{"compound": "LaFeGe3", "space_group": "I4mm", "system": "-1.5% biaxial strain in the (001) plane", "method": "DFT-HSE06", "DOS within ~0.2 eV of EF [states/eV per atom]": 0.316, "E(ε) − E(0) [meV per atom]": 5.452, "average of the two in-plane principal stresses (tension taken as positive) [GPa]": -3.252}
{"compound": "MgCaSi2N4", "space_group": "I-4", "method": "DFT-HSE06", "calculated direct gap Eg,dir [eV]": 5.314}
{"compound": "GaMnV", "space_group": "I4mm", "method": "PET-OMat-S (machine-learned potential)", "remark": "without LO-TO splitting", "highest phonon wavenumber at q = 0 (without LO–TO splitting) [cm^-1]": 312}
{"compound": "AgW3", "space_group": "Cmmm", "method": "DFT-PBEsol", "frequency of the lowest Γ-point optical mode (negative values denote imaginary frequencies) [cm^-1]": 14.28}
{"compound": "NBrCl", "space_group": "P-1", "method": "MS-PBEl", "remark": "doubtful", "harmonic mean of the directional hole effective masses [m_0]": 2.086}
{"compound": "AlGaZn2Ca", "space_group": "C2", "method": "DFT-r2SCAN", "average volume per atom [Å^3/atom]": 18.9}
{"compound": "AgBa2P", "space_group": "R-3m", "method": "DFT-PBEsol", "formation energy [eV atom⁻¹]": -0.60}
{"compound": "Al3RhIr2Zr3", "space_group": "P-62m", "method": "DFT-PBEsol", "formation energy [eV atom⁻¹]": -0.91}
{"compound": "ordered Ti0.5Zr0.5", "space_group": "P2_1/m", "system": "in the unit cell of TiTa", "method": "MS1", "remark": "doubtful: a control may not isolate what it is meant to, or may not be quite as described", "DOS within ~0.2 eV of EF [states/eV per atom]": 1.191}
{"compound": "CuAlSiSe4", "space_group": "I-4", "method": "PET-OMat-S (machine-learned potential)", "remark": "without LO-TO splitting", "highest phonon wavenumber at q = 0 (without LO–TO splitting) [cm^-1]": 401}
{"compound": "HfLuGe4", "space_group": "Pm", "method": "SCAN+rVV10", "remark": "doubtful: the cell isn't fully relaxed", "DOS within ~0.2 eV of EF [states/eV per atom]": 0.266}
{"compound": "PtIr3Mo4", "space_group": "Fmm2", "method": "DFT-HSE06", "calculated energy gap [eV]": 0.00}
{"compound": "Ag2CdSe4", "space_group": "I41/a", "method": "DFT-PBEsol", "remark": "doubtful: the cell's symmetry or starting geometry may have kept it from a lower structure; without LO-TO splitting", "highest phonon wavenumber at q = 0 (without LO–TO splitting) [cm^-1]": 243}
{"compound": "Bi2Ca2Sr2S", "space_group": "I4/mmm", "system": "ε_[001] = -1.5%, uniaxial", "method": "DFT-r2SCAN", "frequency of the lowest Γ-point optical mode (negative values denote imaginary frequencies) [cm^-1]": 47.16}
{"compound": "Sc2SeS", "space_group": "R3m", "method": "DFT-PBEsol", "remark": "without LO-TO splitting", "highest phonon wavenumber at q = 0 (without LO–TO splitting) [cm^-1]": 358}
{"compound": "ordered Cd0.5Zn0.5Sn0.5Ge0.5Se2", "space_group": "Pm", "method": "DFT-r2SCAN", "average distance from the Se site to the atoms in its nearest-neighbour shell [Å]": 2.662}
{"compound": "VWSiGe3", "space_group": "Amm2", "method": "DFT-r2SCAN", "intrinsic resistivity at 300 K [μΩ-cm]": 17.9}
{"compound": "Na2LiRhCl6", "space_group": "R3", "system": "+0.8% uniaxial strain along [0001]", "method": "DFT-r2SCAN", "calculated energy gap [eV]": 2.31}
{"compound": "Pb3Sn2Si3", "space_group": "Cmm2", "system": "(001) biaxial strain, ε = +0.5%", "method": "vdW-DF-cx", "average volume per atom [Å^3/atom]": 31.7}
{"compound": "CdSr2O3", "space_group": "Immm", "method": "DFT-HSE06", "formation energy [eV atom⁻¹]": -2.21}
{"compound": "TiV2S4Se2", "space_group": "P-3m1", "method": "rVV10", "average volume per atom [Å^3/atom]": 19.5}
{"compound": "Sn2SrS3", "space_group": "P-3m1", "method": "TM", "average volume per atom [Å^3/atom]": 25.4}
{"compound": "15R-ZnS", "space_group": "R3m", "system": "(0001) biaxial strain, ε = +1.5%", "method": "DFT-r2SCAN", "frequency of the lowest Γ-point optical mode (negative values denote imaginary frequencies) [cm^-1]": 50.02}
{"compound": "Sn2PtCuSr", "space_group": "I-4m2", "method": "PET-OMat-S (machine-learned potential)", "frequency of the lowest Γ-point optical mode (negative values denote imaginary frequencies) [cm^-1]": -44.40}
{"compound": "Pb2SbI", "space_group": "R-3m", "method": "DFT-r2SCAN", "lattice constant a [Å]": 4.635, "cell length c [Å]": 23.55, "ρ [g/cm³]": 7.539, "mean nearest-neighbour distance [Å]": 3.235}
{"compound": "ordered PbS0.5Se0.5", "space_group": "C2/m", "system": "(001) biaxial strain, ε = -3%", "method": "DFT-r2SCAN", "lattice constant a [Å]": 13.83, "unit-cell edge length b [Å]": 4.167, "cell length c [Å]": 7.644, "ρ [g/cm³]": 8.083, "mean nearest-neighbour distance [Å]": 2.969, "d_min(S–first shell) [Å]": 2.941}
{"compound": "Ga2O3", "space_group": "Pbcn", "system": "(010) biaxial strain, ε = +1%", "method": "DFT-HSE06", "lattice constant a [Å]": 7.423, "unit-cell edge length b [Å]": 4.955, "cell length c [Å]": 5.156, "ρ [g/cm³]": 6.564, "mean nearest-neighbour distance [Å]": 1.934, "d_min(Ga–first shell) [Å]": 1.933, "measured": "unstrained Ga2O3 (α, corundum, R-3c): density = 6.4666 g/cm³"}
{"compound": "Zn6Se2Te3S", "space_group": "C2", "method": "optB86b-vdW", "DOS within ~0.4 eV of EF [states/eV per atom]": 0.294}
{"compound": "AuCaF5", "space_group": "P-1", "method": "SevenNet-0 (machine-learned potential)", "formation energy [eV atom⁻¹]": -2.25}
{"compound": "rhombohedral Ni3C", "system": "(10-10) biaxial strain, ε = +1%", "method": "DFT-r2SCAN", "frequency of the lowest Γ-point optical mode (negative values denote imaginary frequencies) [cm^-1]": 131.6}
{"compound": "Mg2Rh2P", "space_group": "P4/mbm", "method": "TM", "average volume per atom [Å^3/atom]": 15.6}
{"compound": "In2BAlAs4", "space_group": "R3m", "method": "DFT-HSE06", "DOS within ~0.2 eV of EF [states/eV per atom]": 0.028}